Q: What does DFT-LDA give for orthorhombic LiScZrO4 (Pmc21) (compare: mixture)?
A: The volume in LDA is 11.41 Å³ per atom and the formation energy in LDA is -3.481 eV per atom.